Computed values

Calculations on pure-silica zeolite A (SiO2) with r2SCAN0 yield a ΔEf of -3.08 eV/atom. In the lab, SiO2 (alpha quartz, P3121) shows a formation enthalpy of -910.94 kJ/mol, or -3.1471 eV/atom.